DFT results

1. In1 Sc1 Zr1 in P63/mmc: rev-vdW-DF2 (remark: doubtful: it includes the strain energy of another functional's geometry) formation energy from the elements -0.32 eV/atom
2. Ag1 Au1 S4 in P2/c, P dopant on a S site (PS) (site 1 of 2), 1-in-16 replacement: r2SCAN+D3(BJ) (remark: doubtful: it includes the strain energy of another functional's geometry) ΔE_sub 0.72 eV
3. Cs1 F4 Tl1 Zn1 in Fmm2: GAM cell volume per atom 19.6 Å^3/atom
4. La2 Lu1 P5 Y2 in C2/m: DFT-PBEsol cell volume per atom 23.6 Å^3/atom